{"compound": "Fd-3m C(100) on Pcca BiGaO3(100)", "method": "r2SCAN+rVV10", "work of separation [J/m²]": 2.31, "shortest distance across [Å]": 1.41, "interface dipole [eV]": 2.23}
{"compound": "NiGe on GaP(001)", "method": "r2SCAN with HSE06 band edges", "remark": "this method failed a lab check: a barrier's change between two contacts on one III–V crystal; this method failed a lab check: a barrier's change between two nitrides or other such compounds on Si or Ge", "electron barrier [eV]": 1.30, "hole barrier [eV]": 0.932}
{"compound": "Si/SiGe (Ge fraction 0.625) heterostructure grown on Si0.6875Ge0.3125(001)", "method": "HSE06 with spin–orbit coupling", "electron barrier from the first layer into the second [eV]": 0.423, "hole barrier from the first layer into the second [eV]": -0.497, "computed first layer's gap [eV]": 0.918, "computed second layer's gap [eV]": 0.844}
{"compound": "RuO2(110)/ErAs(100) junction", "method": "r2SCAN+rVV10", "work of separation [J/m²]": 1.95, "shortest distance across [Å]": 2.04, "contact potential [eV]": 1.44}
{"compound": "monoclinic Ba3Sn2P4", "space_group": "P21/c", "method": "r2SCAN+rVV10", "bulk modulus [GPa]": 43}
{"compound": "LaCu2(0001)/TiO2(101) (I41/amd) junction", "method": "r2SCAN+rVV10", "remark": "this method failed a lab check: work of separation", "work of separation [J/m²]": 2.05}
{"compound": "Fm-3m MgO(100) on Cmcm SnSe(010)", "method": "r2SCAN+rVV10 with HSE06 band edges", "valence offset (film less substrate) [eV]": -1.77, "conduction offset (film less substrate) [eV]": 4.43}
{"compound": "Al(100)/Y2GeO5(110) junction", "method": "r2SCAN+rVV10", "shortest distance across [Å]": 1.78, "interface dipole [eV]": 0.679}